Calculated properties

crystal & space group & case & theory & remark & result \\
\hline
orthorhombic WMoS$_{2}$Se$_{2}$ & Pmc2$_{1}$ & free-standing 2D crystal, 2L & r²SCAN+D3(BJ) & - & hole mass (harmonic mean over directions) 1.160 m_e \\
rhombohedral LaYAsSb(11-20) & R3m & thickness t = 4.3 Å & DFT-HSE06 & - & electron affinity 3.08 eV \\
Y4BiTe3 & I4/mmm & - & MACE-MPA-0 (machine-learned potential) & without LO-TO splitting & top optical phonon 154 cm-1 \\
tetragonal Fe-Co-Pd compound Fe$_{4}$Co$_{3}$Pd & I4/mmm & - & PET-OMat-S (machine-learned potential) & - & shear modulus (Hill average) 58.45 GPa; Young's modulus (Hill average) 157.6 GPa; elastic constant C11 258.3 GPa; elastic constant C12 89.59 GPa; elastic constant C13 162.2 GPa; elastic constant C33 218.3 GPa \\